{"formula": "CaNb2O4", "sg": "Pbcm", "xc": "r2SCAN", "total magnetic moment per atom [μ_B/atom]": 0.00}
{"formula": "AlGeP", "sg": "P3m1", "xc": "HSE06", "total magnetic moment per atom [μ_B/atom]": 0.00}
{"formula": "zircon-type tantalum borate", "xc": "r²SCAN+rVV10", "total magnetic moment per atom [μ_B/atom]": 0.00}
{"formula": "Sb8Se3", "sg": "R-3m", "xc": "r²SCAN+D4", "total magnetic moment per atom [μ_B/atom]": 0.00}
{"formula": "Zn2Sn2As3N", "sg": "C2", "xc": "r2SCAN", "total magnetic moment per atom [μ_B/atom]": 0.00}
{"formula": "LaZn2PN4", "sg": "I-42m", "xc": "rev-vdW-DF2", "total magnetic moment per atom [μ_B/atom]": 0.00}
{"formula": "Ga2TeSe2", "sg": "Cc", "xc": "rev-vdW-DF2", "total magnetic moment per atom [μ_B/atom]": 0.00}
{"formula": "YOsB2", "sg": "Pnma", "xc": "r2SCAN", "total magnetic moment per atom [μ_B/atom]": 0.00}
{"formula": "HgSbP", "sg": "P3m1", "xc": "optB86b-vdW", "total magnetic moment per atom [μ_B/atom]": 0.00}
{"formula": "palladium(II) selenide", "sg": "P4_2/m", "xc": "r2SCAN", "total magnetic moment per atom [μ_B/atom]": 0.00}
{"formula": "CaNiSi3", "sg": "I4mm", "xc": "r2SCAN", "total magnetic moment per atom [μ_B/atom]": 0.00}
{"formula": "Ti3InH", "sg": "Pm-3m", "xc": "r2SCAN", "total magnetic moment per atom [μ_B/atom]": 0.00}
{"formula": "beta′-arsenic telluride", "xc": "r²SCAN+D4", "total magnetic moment per atom [μ_B/atom]": 0.00}
{"formula": "Li3Bi2(BO3)3", "sg": "P2_1/c", "xc": "r²SCANh", "total magnetic moment per atom [μ_B/atom]": 0.00}
{"formula": "Nd4HgTe3", "sg": "Cmmm", "xc": "r²SCAN+rVV10", "remark": "4f moments left out", "total magnetic moment per atom [μ_B/atom]": 0.00}
{"formula": "Sc2ZrAg", "sg": "P4/mmm", "xc": "r2SCAN", "total magnetic moment per atom [μ_B/atom]": 0.00}
{"formula": "BiCrTeO6", "sg": "P-31c", "xc": "r2SCAN", "total magnetic moment per atom [μ_B/atom]": 0.00}
{"formula": "niobium trisulfide-HP", "xc": "r²SCAN+rVV10", "total magnetic moment per atom [μ_B/atom]": 0.00}
{"formula": "Ta4CN", "sg": "P-3m1", "xc": "r2SCAN", "total magnetic moment per atom [μ_B/atom]": 0.00}
{"formula": "SmPdSn", "sg": "Pnma", "xc": "r2SCAN", "remark": "4f moments left out", "total magnetic moment per atom [μ_B/atom]": 0.00}
{"formula": "Cu3PTe2S2", "sg": "Pmn2_1", "xc": "r2SCAN", "total magnetic moment per atom [μ_B/atom]": 0.00}
{"formula": "Tl2CdSnTe4", "sg": "I-42m", "xc": "HSEsol", "total magnetic moment per atom [μ_B/atom]": 0.00}
{"formula": "2H delafossite YCuO2", "xc": "r²SCAN+U+rVV10", "total magnetic moment per atom [μ_B/atom]": 0.00}
{"formula": "CuCd2InSe4", "sg": "I-42m", "xc": "r²SCAN+rVV10", "total magnetic moment per atom [μ_B/atom]": 0.00}